Calculated properties

Formula, Space group, Case, Functional, E_surf [J/m²]
ThIrAl(10-10) surface, #189, 18.5 Å thick, SevenNet-0 (machine-learned potential), 1.04